Computed values

Within SevenNet-0 (machine-learned potential), Sn3GeSi2N8 [Pm] (+1% uniaxial strain along [001]) is found to have an E(ε) − E(0) of 0.530 meV per atom and an applied uniaxial stress (σ > 0 for tension) of 1.231 GPa.
ZnBi2O6 [Pmn21] (+2.4% uniaxial strain along [010], other dimensions held) was studied in PBE, where its E(ε) − E(0) equals 1.843 meV per atom and its applied uniaxial stress (σ > 0 for tension) equals 1.879 GPa.
Within r²SCAN, ZrTi₂Nb₂N₅ [R3m] (-1.2% strain applied along the [0001] axis) is found to have an E(ε) − E(0) of 1.446 meV per atom and an applied uniaxial stress (σ > 0 for tension) of -3.329 GPa.
Within PET-OMat-S (machine-learned potential), K2ZrWO6 [P4/mmm] (+1.5% shear strain between [110] and [001]) is found to have an E(ε) − E(0) of 0.709 meV per atom and a shear stress σs of 1.111 GPa.
Within MACE-MPA-0 (machine-learned potential), Mg₂CdZnO₄ [Pm] (under biaxial strain of -1.6% in the (001) plane) is found to have an E(ε) − E(0) of 3.065 meV per atom and an average in-plane normal stress (+ tensile, − compressive) of -2.325 GPa.
In₂GaAlO₆ [P6̄m2] (uniaxially strained by +1.6% along [0001], zero transverse strain) was studied in PBE, where its E(ε) − E(0) equals 2.221 meV per atom and its applied uniaxial stress (σ > 0 for tension) equals 4.204 GPa.
cubic barium titanium oxide (shear strain of +3.6% between the [001] and [110] directions) was studied in rigid-ion Morse (force field), where its E(ε) − E(0) equals 6.773 meV per atom and its shear stress σs equals 4.702 GPa.
Ga₂AlAs₃ [P3m1] (under biaxial strain of +2.4% in the (0001) plane) was studied in GFN1-xTB (tight binding), where its E(ε) − E(0) equals 9.249 meV per atom and its average in-plane normal stress (+ tensile, − compressive) equals 2.606 GPa.
GeSi₃O₈ [Cmmm] (under biaxial strain of -1.5% in the (010) plane) was studied in PBE, where its E(ε) − E(0) equals 9.337 meV per atom and its average in-plane normal stress (+ tensile, − compressive) equals -12.15 GPa.
Al₂AsSb [R3m] (under biaxial strain of +0.8% in the (101̄0) plane) was studied in revPBE+D3(BJ), where its E(ε) − E(0) equals 1.316 meV per atom and its average in-plane normal stress (+ tensile, − compressive) equals 1.034 GPa.
Within LDA, Lu3CuS3Te2 [P-62m] (+3% biaxial strain in the (10-10) plane) is found to have an E(ε) − E(0) of 6.297 meV per atom and an average in-plane normal stress (+ tensile, − compressive) of 1.054 GPa.
Ta₃NiSi₄ [Pm] (under biaxial strain of -4.5% in the (001) plane) was studied in PET-OMAD-S (machine-learned potential), where its E(ε) − E(0) equals 43.40 meV per atom and its average in-plane normal stress (+ tensile, − compressive) equals -10.22 GPa.
SnSi₅C₆ [P3m1] (uniaxially strained by -4.5% along [0001], zero transverse strain) was studied in PBEsol, where its E(ε) − E(0) equals 37.57 meV per atom and its applied uniaxial stress (σ > 0 for tension) equals -24.51 GPa.
Mo₃CrN₄ [P3̄m1] (-1.6% strain applied along the [11̄00] axis) was studied in MACE-MPA-0 (machine-learned potential), where its E(ε) − E(0) equals 3.887 meV per atom and its applied uniaxial stress (σ > 0 for tension) equals -8.151 GPa.
hexagonal diamond elemental silicon [P6₃/mmc] (under biaxial strain of +1% in the (101̄0) plane) was studied in LDA, where its E(ε) − E(0) equals 2.685 meV per atom and its average in-plane normal stress (+ tensile, − compressive) equals 2.174 GPa.
GeSi₃ [Pmn2₁] (under biaxial strain of +3% in the (010) plane) was studied in PBE, where its E(ε) − E(0) equals 21.54 meV per atom and its average in-plane normal stress (+ tensile, − compressive) equals 5.186 GPa.
Within PET-OMAD-S (machine-learned potential), lithium zinc niobate [P4₁22] (-0.8% strain applied along the [001] axis) is found to have an E(ε) − E(0) of 0.199 meV per atom and an applied uniaxial stress (σ > 0 for tension) of -0.702 GPa.
InGa₇P₅As₃ [Cm] (uniaxially strained by +2% along [010], zero transverse strain) was studied in MACE-MPA-0 (machine-learned potential), where its E(ε) − E(0) equals 3.587 meV per atom and its applied uniaxial stress (σ > 0 for tension) equals 2.495 GPa.
hafnium zirconate [Pc] (under biaxial strain of -0.5% in the (001) plane) was studied in PET-OMat-S (machine-learned potential), where its E(ε) − E(0) equals 0.750 meV per atom and its average in-plane normal stress (+ tensile, − compressive) equals -2.121 GPa.
Within PET-MAD-S 1.6 (machine-learned potential), Mo₃Si₅C₈ [P3m1] (under biaxial strain of +1.5% in the (0001) plane) is found to have an E(ε) − E(0) of 6.725 meV per atom and an average in-plane normal stress (+ tensile, − compressive) of 6.229 GPa.
Within PBEsol, Au₃Ag₂Sn [C2/m] (under biaxial strain of -2.4% in the (001) plane) (remark: doubtful) is found to have an E(ε) − E(0) of 16.93 meV per atom.
Ca₂LaFeO₆ [R3̄] (under biaxial strain of -1.2% in the (0001) plane) was studied in PET-OMat-S (machine-learned potential), where its E(ε) − E(0) equals 3.240 meV per atom and its average in-plane normal stress (+ tensile, − compressive) equals -3.207 GPa.
Within PBEsol, GeSi₂O₆ [C222] ((001) in-plane biaxial strain of +2.4%, no out-of-plane cell relaxation) is found to have an E(ε) − E(0) of 12.41 meV per atom and an average in-plane normal stress (+ tensile, − compressive) of 5.641 GPa.
In₂Ga₃As₅ [R3m] (under biaxial strain of -2% in the (0001) plane) was studied in PET-OMat-S (machine-learned potential), where its E(ε) − E(0) equals 7.981 meV per atom and its average in-plane normal stress (+ tensile, − compressive) equals -2.497 GPa.